DFT results

## Ru(0001), with a quarter layer of O in hcp hollows (2×2), reaction Ti(NMe2)4 → Ti(NMe2)3* + NMe2* (dissociative adsorption), 1.01 nm² cell
r²SCAN+rVV10 results
remark: crowded by its periodic images; other bonds change too; the saddle covers only a later part of the step
Ti-N distance at the transition state (a bond that the reaction breaks): 2.83 Å
lower bound on the transition state's imaginary frequency: 104 cm-1